First-principles data

When a Ge dangling bond (backed by two O and one Ge) near the interface of GeO2 on Ge(001) (model 2) (1.1 Å into the amorphous GeO2 from interface 1, total charge 0, reaction: Ge• + H2O → Ge-OH + H) is calculated with HSE (remark: one path at one site in one model; the released atom ends up bonded, not free; an end point may not be fully relaxed; may include a change elsewhere in the stack; more than one step, with one saddle converged; not checked against measurements), the energy of the transition state relative to the neutral dangling bond alone and H2O in the gas is 1.57 eV.
When a Ga dangling bond (two As and one O neighbours) near the interface of Al2O3 on Ga-terminated GaAs(001) (0.8 Å into the GaAs from interface 1, the upper cation-terminated (001) face of GaAs against Al2O3, total charge 0, reaction: Ga• + H2O → Ga-OH + H) is calculated with r²SCAN (remark: one path at one site in one model; the released atom ends up bonded, not free; an end point may not be fully relaxed; not checked against measurements), the energy of the transition state relative to the neutral dangling bond alone and H2O in the gas is 0.24 eV.